DFT results

HSE06 on r2SCAN geometries gives an O atom (bonded to 1 In and 2 Ga; to 1 In, 2 Ga and 1 Zn without the defect; 2.96 Å from the defect) at an O vacancy (charge 0; the missing O was bonded to 1 In, 1 Ga and 1 Zn; nearest metals Zn at 1.7 Å, Ga at 1.7 Å, In at 2.5 Å, Ga at 2.6 Å and In at 2.9 Å) in am-InGaZnO4 (remark: such values missed their lab check; a learned potential made the glass; includes a lasting rearrangement of the glass) an oxygen-17 quadrupolar coupling C_Q of 4.06 MHz.

r2SCAN predicts that an O atom (bonded to 1 Ga and 2 Zn; 3.56 Å from the defect) at an O vacancy holding one H (charge -1; as H on metal; the missing O was bonded to 1 In and 2 Ga; nearest metals Ga at 1.5 Å, Ga at 1.7 Å, In at 2.7 Å, Zn at 3.1 Å and In at 3.5 Å) in a-InGaZnO (In:Ga:Zn = 1:3:2) (remark: such values missed their lab check; a learned potential made the glass; metals trap two of the electrons, and in HSE06 such forms are almost never as stable as charge +1) has an oxygen-17 quadrupolar coupling C_Q of 4.49 MHz and an EFG tensor asymmetry of 0.38.

LAK on r2SCAN geometries predicts that an O atom (bonded to 2 Ga and 2 Zn at 1.87 to 2.12 Å) in a-InGaZnO (In:Ga:Zn = 2:2:1) (pristine structure from quench run 7) (remark: such values missed their lab check; a learned potential made the glass; the sign means little, as η is near 1) has an oxygen-17 quadrupolar coupling C_Q of -3.09 MHz.

r2SCAN predicts that an O atom (bonded to 2 Ga and 2 Zn; 3.98 Å from the defect) at an O vacancy (charge 0; the missing O was bonded to 3 Ga; nearest metals Ga at 1.4 Å, Ga at 1.6 Å, Ga at 2.3 Å, Zn at 3.2 Å and Ga at 3.3 Å) in a-GaZnO (Ga:Zn = 2:1) (remark: such values missed their lab check; a learned potential made the glass) has an oxygen-17 quadrupolar coupling C_Q of 2.52 MHz and an EFG tensor asymmetry of 0.85.

LAK on r2SCAN geometries gives an O atom (bonded to 3 In; 3.03 Å from the defect) at interstitial H (charge +1; as a hydroxyl; nearest metals In at 2.7 Å, In at 2.7 Å, In at 2.7 Å, In at 2.8 Å and In at 2.9 Å) in am-In2O3 (remark: such values missed their lab check; a learned potential made the glass) an oxygen-17 quadrupolar coupling C_Q of 4.14 MHz.

HSE06 on r2SCAN geometries gives an O atom (bonded to 2 In and 1 Ga; 2.85 Å from the defect) at an O vacancy holding one H (charge +1; as H on metal; the missing O was bonded to 2 In and 1 Ga; nearest metals Ga at 1.6 Å, In at 2.1 Å, In at 2.9 Å, In at 3.1 Å and Ga at 3.2 Å) in a-InGaZnO (In:Ga:Zn = 4:2:3) (remark: such values missed their lab check; a learned potential made the glass) an oxygen-17 quadrupolar coupling C_Q of 4.64 MHz.

LAK on r2SCAN geometries predicts that an O atom (bonded to 1 In and 2 Ga; 2.74 Å from the defect) at interstitial H (charge -1; as a hydroxyl; nearest metals In at 2.6 Å, In at 2.6 Å, Ga at 2.6 Å, In at 3.0 Å and In at 3.1 Å) in a-InGaZnO (In:Ga:Zn = 2:1:1) (remark: such values missed their lab check; a learned potential made the glass; it may ionize in a larger cell; metals trap two of the electrons, and in HSE06 such forms are almost never as stable as charge +1; includes a lasting rearrangement of the glass) has an oxygen-17 quadrupolar coupling C_Q of 4.64 MHz.

LAK on r2SCAN geometries predicts that an O atom (bonded to 3 In; 2.88 Å from the defect) at interstitial H (charge +1; as a hydroxyl; nearest metals Zn at 2.4 Å, In at 2.6 Å, Ga at 2.7 Å, In at 3.1 Å and In at 3.1 Å) in a-InGaZnO (In:Ga:Zn = 3:1:1) (remark: such values missed their lab check; a learned potential made the glass) has an oxygen-17 quadrupolar coupling C_Q of 4.41 MHz.

r2SCAN with semicore states predicts that an O atom (bonded to 1 Ga and 3 Zn at 1.92 to 2.05 Å) in a-InGaZnO (In:Ga:Zn = 1:3:6) (pristine structure from quench run 1) (remark: such values missed their lab check; a learned potential made the glass; the sign means little, as η is near 1) has an oxygen-17 quadrupolar coupling C_Q of -1.68 MHz.

r2SCAN gives an O atom (bonded to 3 Ga; to 1 In and 3 Ga without the defect; 3.33 Å from the defect) at interstitial H (charge -1; as a hydroxyl; nearest metals Ga at 2.6 Å, In at 2.7 Å, In at 2.8 Å, In at 2.9 Å and Zn at 2.9 Å) in a-InGaZnO (In:Ga:Zn = 1:4:1) (remark: such values missed their lab check; a learned potential made the glass; metals trap two of the electrons, and in HSE06 such forms are almost never as stable as charge +1; includes a lasting rearrangement of the glass) an oxygen-17 quadrupolar coupling C_Q of 5.72 MHz and an EFG tensor asymmetry of 0.25.

LAK on r2SCAN geometries predicts that an O atom (bonded to 4 In; 2.29 Å from the defect) at interstitial H (charge -1; as H on metal; nearest metals In at 1.9 Å, In at 1.9 Å, In at 2.5 Å, In at 2.8 Å and Zn at 3.3 Å) in a-InGaZnO (In:Ga:Zn = 5:1:3) (remark: such values missed their lab check; a learned potential made the glass; usually not the lowest form at this charge; the sign means little, as η is near 1) has an oxygen-17 quadrupolar coupling C_Q of -3.16 MHz.

LAK on r2SCAN geometries predicts that an O atom (of a hydroxyl; neighbours Zn at 1.99 Å (which has 4 O), Zn at 2.03 Å (5 O); H at 0.969 Å; 0.97 Å from the defect) at interstitial H (charge -1; as a hydroxyl; nearest metals Zn at 2.4 Å, Zn at 2.4 Å, Ga at 3.1 Å, In at 3.4 Å and Ga at 3.4 Å) in a-InGaZnO (In:Ga:Zn = 1:1:4) (remark: such values missed their lab check; a learned potential made the glass; metals trap two of the electrons, and in HSE06 such forms are almost never as stable as charge +1; the sign means little, as η is near 1) has an oxygen-17 quadrupolar coupling C_Q of -6.74 MHz and an EFG tensor asymmetry of 0.98.

LAK on r2SCAN geometries predicts that an O atom (bonded to 2 In and 1 Ga; 3.69 Å from the defect) at an O vacancy (charge +2; the missing O was bonded to 1 In and 3 Ga; nearest metals In at 2.0 Å, Ga at 2.2 Å, Ga at 2.4 Å, Ga at 2.8 Å and Ga at 3.3 Å) in amorphous In-Ga oxide (In:Ga = 1:5) (remark: such values missed their lab check; a learned potential made the glass; includes a lasting rearrangement of the glass) has an oxygen-17 quadrupolar coupling C_Q of 3.65 MHz.

HSE06 on r2SCAN geometries gives an O atom (bonded to 3 In and 1 Zn; 3.83 Å from the defect) at an O vacancy holding one H (charge -1; as H on metal; the missing O was bonded to 4 In; nearest metals In at 1.7 Å, In at 2.2 Å, In at 2.3 Å, In at 2.6 Å and In at 3.7 Å) in a-InGaZnO (In:Ga:Zn = 5:1:6) (remark: such values missed their lab check; a learned potential made the glass; it may ionize in a larger cell; metals trap two of the electrons, and in HSE06 such forms are almost never as stable as charge +1) an oxygen-17 quadrupolar coupling C_Q of 0.80 MHz.

LAK on r2SCAN geometries gives an O atom (bonded to 2 In and 1 Ga; 3.72 Å from the defect) at an O vacancy (charge 0; the missing O was bonded to 1 In, 1 Ga and 1 Zn; nearest metals Ga at 1.4 Å, Zn at 2.0 Å, In at 2.0 Å, In at 3.3 Å and Zn at 3.4 Å) in amorphous In-Ga-Zn oxide (In:Ga:Zn = 2:3:1) (remark: such values missed their lab check; a learned potential made the glass) an oxygen-17 quadrupolar coupling C_Q of 4.21 MHz.

HSE06 on r2SCAN geometries gives an O atom (bonded to 1 In and 2 Ga at 1.85 to 2.10 Å) (the lower in coupling of 2 such) in a-InGaZnO (In:Ga:Zn = 1:2:1) (pristine structure from quench run 2) (remark: such values missed their lab check; a learned potential made the glass) an oxygen-17 quadrupolar coupling C_Q of 4.51 MHz.

r2SCAN gives an O atom (bonded to 3 In and 1 Zn at 1.94 to 2.29 Å) in amorphous In-Zn oxide (In:Zn = 2:1) (defect-free, quenched sample 1) (remark: such values missed their lab check; a learned potential made the glass) an oxygen-17 quadrupolar coupling C_Q of -2.33 MHz and an EFG tensor asymmetry of 0.49.

r2SCAN gives an O atom (bonded to 4 In; 3.33 Å from the defect) at an O vacancy (charge +2; the missing O was bonded to 3 In; nearest metals In at 2.1 Å, In at 2.3 Å, In at 2.5 Å, In at 2.9 Å and In at 3.4 Å) in a-InGaZnO (In:Ga:Zn = 10:1:1) (remark: such values missed their lab check; a learned potential made the glass) an oxygen-17 quadrupolar coupling C_Q of 3.23 MHz and an EFG tensor asymmetry of 0.70.

r2SCAN predicts that an O atom (bonded to 3 Ga; 2.64 Å from the defect) at interstitial H (charge +1; as a hydroxyl; nearest metals Ga at 2.4 Å, Ga at 2.4 Å, Ga at 2.7 Å, Ga at 2.7 Å and Ga at 2.7 Å) in am-Ga2O3 (remark: such values missed their lab check; a learned potential made the glass) has an oxygen-17 quadrupolar coupling C_Q of 4.86 MHz and an EFG tensor asymmetry of 0.19.

HSE06 on r2SCAN geometries predicts that an O atom (bonded to 3 In and 1 Ga; 3.02 Å from the defect) at an O vacancy holding two H (charge +2; as one H on metal and a hydroxyl; the missing O was bonded to 2 In, 1 Ga and 1 Zn; nearest metals Ga at 1.9 Å, Zn at 2.4 Å, In at 2.7 Å, In at 3.0 Å and In at 3.7 Å) in a-InGaZnO (In:Ga:Zn = 3:2:1) (remark: such values missed their lab check; a learned potential made the glass; the sign means little, as η is near 1) has an oxygen-17 quadrupolar coupling C_Q of -2.78 MHz.

r2SCAN with semicore states gives an O atom (bonded to 1 In and 2 Ga at 1.81 to 2.31 Å) in a-InGaO (In:Ga = 3:1) (pristine structure from quench run 3) (remark: such values missed their lab check; a learned potential made the glass) an oxygen-17 quadrupolar coupling C_Q of 6.09 MHz.

LAK on r2SCAN geometries predicts that an O atom (bonded to 1 In and 2 Ga at 1.85 to 2.12 Å) in a-InGaO (In:Ga = 2:1) (pristine structure from quench run 1) (remark: such values missed their lab check; a learned potential made the glass) has an oxygen-17 quadrupolar coupling C_Q of 5.65 MHz.

r2SCAN gives an O atom (bonded to 3 Ga; 3.35 Å from the defect) at an O vacancy holding one H (charge -1; as H on metal; the missing O was bonded to 1 In and 2 Zn; nearest metals Zn at 1.6 Å, Zn at 1.9 Å, In at 2.0 Å, Zn at 3.0 Å and Zn at 3.1 Å) in a-InGaZnO (In:Ga:Zn = 1:1:2) (remark: such values missed their lab check; a learned potential made the glass; it may ionize in a larger cell; metals trap two of the electrons, and in HSE06 such forms are almost never as stable as charge +1) an oxygen-17 quadrupolar coupling C_Q of 5.35 MHz and an EFG tensor asymmetry of 0.77.

HSE06 on r2SCAN geometries predicts that an O atom (bonded to 2 In and 2 Zn at 1.98 to 2.30 Å) in a-InZnO (In:Zn = 5:1) (pristine structure from quench run 2) (remark: such values missed their lab check; a learned potential made the glass) has an oxygen-17 quadrupolar coupling C_Q of -2.61 MHz.